DFT (LDA) run on Ba2SrCaBi2Br2 (R3m) (remark: doubtful: it includes the strain energy of another functional's geometry) finished: energy of mixing from BaCaBiBr and BaSrBiBr in the R-3m structure = 6.173 meV/atom